Computed values

Formula & Symmetry & System & Theory & Remark & Result \\
\hline
a-InGaZnO$_4$ cooled at a rate of 270 × 10¹² K/s & - & O atom (bonded to 1 Ga and 3 Zn; 3.25 Å from the defect) at an O vacancy holding one H (charge +1; as H on metal; the missing O was bonded to 2 In and 2 Zn; nearest metals In at 1.9 Å, In at 2.4 Å, Zn at 2.8 Å, Zn at 2.8 Å and Zn at 3.0 Å) & r2SCAN meta-GGA & not checked against measurements; a learned potential made the glass; without the cell's charged background, about 0.2 eV higher per unit of positive charge; with the core hole its sign may differ & initial-state ΔBE(O 1s) vs. the O mean in the defect-free film 0.30 eV; initial-state O 1s core-level binding energy shift relative to the same atom in the defect-free structure 0.07 eV \\
α-quartz silicon dioxide & No. 154 & oxygen-site carbon neighboring silicon-site boron, charge 0, C1 symmetry, local vibrational mode: the 3rd highest of 3, in a phonon gap & HSE06 at r2SCAN's lattice & its lab check passed, but had no case like this; may lie within the host's longitudinal optical band & wave number within the harmonic approximation 902 cm⁻¹ \\